Simulation summary

[r2SCAN] Ti3Nb2B6 (Cmmm), interstitial C: binding energy of a single interstitial C atom = -0.97 eV, ΔV_rel(C_i) = 7.2 Å³, change in total magnetic moment of the cell on adding one C atom = 0.00 Bohr magnetons
[r2SCAN] rock-salt InP (Fm-3m), C in an interstitial position (remark: sensitive to the k-mesh): binding energy of a single interstitial C atom = -1.76 eV